At the DFT-PBEsol level, the Mg3N2(11-20) surface [#167] (8.1 Å thick film) shows a surface energy of 1.6 J/m2.